First-principles data

gallium arsenide (GaAs) (space group No. 216) (pure shear stress on the (110) plane in the [1-10] direction) was studied in r2SCAN, where its bond distance r_Ga–As (bond with the largest elongation, shear strain 38.5%) equals 2.509 Å, its bond distance r_Ga–As (bond with the largest elongation, shear strain 42%) equals 2.515 Å, its bond distance r_Ga–As (bond with the largest elongation, shear strain 45.5%) equals 2.523 Å, its bond distance r_Ga–As (bond with the largest elongation, shear strain 49%) equals 2.531 Å and its bond distance r_Ga–As (bond with the largest elongation, shear strain 52.5%) equals 2.537 Å.